Simulation summary

Pt4NiAlCo4 (Cmmm, No. 65) / r2SCAN meta-GGA (remark: doubtful: the cell and its end members may not have kept one structure) / mixing enthalpy with respect to Cmmm Pt4NiAl5 and Cmmm Pt4NiCo5 -6.605 meV/atom
alpha-SnO (P4/nmm), Tl substituting for Sn, 25% Tl / DFT-LDA / DOS within ~0.4 eV of E_F 0.166 states/eV per atom
ReAl12 (Im-3, No. 204) / DFT (PBEsol) / volume 16.1 Å3/atom
In3Ga5As7Sb (P1, No. 1), Pb atom occupying a Ga lattice site (PbGa) (site 2 of 5), 1 in 10 / DFT (PBEsol) / theoretical E_LUMO − E_HOMO 0.000 eV
GeBiTe3 (P-31m, No. 162), Sb atom occupying a Bi lattice site (SbBi), 1 in 6 / r2SCAN+D3(BJ) / length of lattice vector a 7.347 Å / lattice parameter c 7.433 Å / ⟨d⟩ from the doped site to its 6 NNs 3.109 Å / ΔV_atom/V_atom -0.539 %
Pd3Pt3Pb14 (R3m, No. 160) / r2SCAN-L / DOS within ~0.4 eV of E_F 0.505 states/eV per atom
ordered Ta1.5Nb2.5N3 (Amm2, No. 38) / HSEsol / theoretical energy band gap 0.00 eV
PbS (P63/mmc, No. 194), (11-20) surface, 8.1 Å film / DFT-LDA / theoretical minimum direct energy gap 1.014 eV [experiment: bulk PbS (rocksalt, Fm-3m): smallest direct gap 0.41 eV (300 K, direct)]
Cu4Te2S (P21/m, No. 11), neutral Cu vacancy (VCu) (site 2 of 3), 28-atom cell, from the pure elements / r2SCAN meta-GGA / formation energy E_f 0.49 eV
Ta2RuNiSi2 (R3m, No. 160) / optB86b-vdW / average electron effective mass 0.24 m_0
Ga5Al2As6Sb (R3m, No. 160), neutral Ga vacancy (VGa) (site 4 of 5), 42-atom cell / r2SCAN+D3(BJ) (remark: doubtful) / total spin moment m_s of the cell 0.991 μB
Cu2HfS3 (P21/m, No. 11) / PET-MAD-S 1.6+D3(BJ) (machine-learned potential) / volume 18.5 Å3/atom